When orthorhombic Cu$_2$FeGeSe$_4$ (space group Pmn2$_1$, no. 31) is calculated with time-dependent r2SCAN, the position of the main maximum of −Im(1/ε) in TD-DFT is 17.9 eV.
We ran DFT-r2SCAN on orthorhombic Sc$_2$Pt$_3$Si$_2$ (space group Pbam, no. 55) and found that its K$_0$ is 179 GPa.
We ran DFT-r2SCAN on BaFe2O4 (space group P63) and found that its largest local moment is 3.50 μ_B, its magnetisation μ$_{0M}$ is 0.00 T and its magnetic energy difference ΔE = E$_{other}$ − E$_{FM}$ (lowest-energy other order) is -443 meV per magnetic atom. In experiments on BaFe2O4 (Cmc21), the ordered moment is 4.58 μB (for Fe).
When defect chalcopyrite ZnGa2S4 (space group I-4) is calculated with phonons at Γ and the response to a field (r2SCAN+rVV10), the static permittivity entered in the AMSET transport calculation is 8.6 and the effective polar-optical-phonon (POP) energy is 40 meV.
We ran DFT-HSE06 on orthorhombic SmV$_2$O$_6$(IO$_3$) (space group Pbcm, no. 57) (remark: 4f levels left out) and found that its calculated energy band gap is 3.85 eV.
When In4Se3S (space group P63mc) (gap: HSE06, wavelength: 1550, height: 310) is calculated with an index that was given by hand (remark: with an index that was given by hand), the minimum center-to-center spacing of two waveguides at a wavelength of 1550 nm is 1302 nm and the maximum principal index of refraction at λ = 1550 nm is 2.88.
We ran Boltzmann equation in PET-MAD, on a structure that the potential relaxed and DFT didn't on orthorhombic Ag$_2$O$_3$ (space group Fdd2, no. 43) (temperature: 300) and found that its MLIP-BTE fraction of phonon thermal conductivity arising from intermode tunneling at room temperature is 2.43 %, its relative contribution of four-phonon processes to the scattering of heat-carrying modes at room temperature, from the Boltzmann transport equation with a machine-learned potential is 7.3 %, its MFP below which phonons contribute 50% of κ$_{lat}$ at room temperature (ML potential, BTE) is 63.7 nm, its a-axis lattice thermal conductivity at room temperature (BTE, machine-learned potential) is 23.28 W/(m K), its κ$_{lat}$ along the b axis at room temperature from the phonon Boltzmann equation with a machine-learned potential is 19.64 W/(m K) and its κ$_L$,c(300 K) from MLIP + phonon BTE is 12.71 W/(m K).
When α-CuVO$_3$ is calculated with DD-r2SCANH with spin-orbit coupling, the calculated energy band gap is 1.02 eV.
When a (10$\bar{1}$2)-oriented surface of hexagonal NaCd$_2$ (space group P6/mmm, no. 191) is calculated with r2SCAN+rVV10, the surface energy per unit area is 0.55 J m⁻².
We ran DFT-r2SCAN on orthorhombic WMo (space group Cmmm, no. 65) and found that its mean atomic volume is 15.8 Å³ per atom.
When monoclinic HfTeO$_5$ (space group C2/c, no. 15) is calculated with r2SCAN+rVV10, the total magnetic moment per atom is 0.00 μB/atom.
We ran DFT-PBEsol on a (111)-oriented surface of tetragonal Ti$_2$Si (space group I4/mcm, no. 140) and found that its work function φ is 3.97 eV.
We ran DFT-r2SCAN on tetragonal Fe$_{15}$GaGe$_4$ (space group P4/mmm, no. 123) and found that its shear modulus G is 72 GPa and its tensile modulus is 188 GPa.
When tetragonal CeMgSbN (space group P4/nmm, no. 129) is calculated with r2SCAN+rVV10, the mean atomic volume is 21.2 Å³ per atom.
We ran anisotropic Eliashberg theory in r2SCAN on trigonal Ca$_6$Pd$_2$Ag (space group P$\bar{3}$1m, no. 162) and found that its anisotropic Migdal–Eliashberg critical temperature T$_c$ (r²SCAN, SOC-corrected where applicable) is 0.0 K.
When hexagonal Ni$_7$B$_3$ (space group P6$_3$mc, no. 186) is calculated with DFT-r2SCAN, the total magnetic moment per atom is 0.00 μB/atom.
When orthorhombic Dy$_3$GaTe$_2$ (space group Immm, no. 71) is calculated with Boltzmann equation in r2SCAN, the wave-like tunneling fraction of the lattice thermal conductivity at room temperature from the Boltzmann transport equation with r2SCAN is 2.00 % and the average frequency-normalised phonon broadening at room temperature at the r2SCAN level is 0.8 %.
When orthorhombic K$_5$AsS$_4$Br$_2$ (space group Amm2, no. 38) is calculated with an independent-particle absorption spectrum (r2SCAN, shifted to HSE06's gap), the calculated absorption onset relative to the band gap is 0.50 eV, the optical birefringence at 589 nm is 0.005 and the index of refraction at 589 nm is 1.82.
We ran DFT-HSE06 on monoclinic SrCa$_3$Sn$_4$O$_{12}$ (space group Pm, no. 6) and found that its mean atomic volume is 12.6 Å³ per atom.
When rhombohedral ZnAlAsS (space group R3m, no. 160) is calculated with Boltzmann equation in r2SCAN+rVV10, the wave-like tunneling fraction of the lattice thermal conductivity at room temperature from the Boltzmann transport equation with r2SCAN is 1.00 %, the κ$_L$ anisotropy (max/min) at room temperature from the r²SCAN phonon BTE is 1.05, the lowest directional κ$_L$ at room temperature (r2SCAN, phonon BTE) is 18.87 W/(m K), the average frequency-normalised phonon linewidth at room temperature (Boltzmann transport, r2SCAN) is 1.00 % and the isotropically averaged lattice contribution to the thermal conductivity at room temperature (vdW-corrected r2SCAN) is 19.5 W/(m K).
We ran Boltzmann equation in the hybrid HSE06 on double perovskite Y$_2$NiMnO$_6$ (temperature: 300) (remark: without scattering by spins) and found that its average lattice thermal conductivity at room temperature (HSE06) is 7.18 W/(m K), its lattice thermal conductivity along the least conductive direction at room temperature (BTE, HSE06) is 6.73 W/(m K) and its HSE06 Boltzmann-transport lattice thermal conductivity anisotropy (highest/lowest direction) at room temperature is 1.13.
We ran DFT-PBEsol on tetragonal MgGa$_2$SiN$_4$ (space group I$\bar{4}$2m, no. 121) (temperature: 300) and found that its lattice thermal conductivity along the most conductive direction at room temperature from the Boltzmann transport equation with PBEsol is 82.86 W/(m K), its average lattice thermal conductivity of the isotopically pure crystal at room temperature (BTE, PBEsol) is 84.87 W/(m K), its 4ph share of the total scattering rate of heat-carrying phonons in a PBEsol phonon BTE calculation at room temperature is 2.3 %, its MFP above which phonons contribute half of κ$_L$ at room temperature from the Boltzmann transport equation with PBEsol is 289.6 nm, its a-axis lattice thermal conductivity at room temperature (BTE, PBEsol) is 82.86 W/(m K) and its lattice thermal conductivity along the b axis at room temperature from the Boltzmann transport equation with PBEsol is 82.86 W/(m K).
We ran r2SCAN+DMFT at 600 K with J = 1.1 eV and a fixed double counting on orthorhombic MnOs (space group Pmma, no. 51) (j: 1.1, double counting: fixed, bands: r2scan, kelvin: 600) and found that its sensitivity of the electrical resistivity to a factor-of-ten decrease in the assumed scattering rate is 6 %, its paramagnetic-state power factor at 600 K from dynamical mean-field theory is 0.0 μW/(cm K²) and its κ$_e$(600 K) from paramagnetic DMFT is 16.8 W/(m K).
When tetragonal Pt$_2$Ge (space group I4/mmm, no. 139) is calculated with DFT-r2SCAN, the crystal density is 15.41 g/cm^3, the decomposition energy ΔE$_d$ (compound minus competing phases) is -34 meV per atom, the E$_{coh}$ per atom is 5.49 eV/atom and the density of states at the Fermi energy is 0.25 per eV per atom.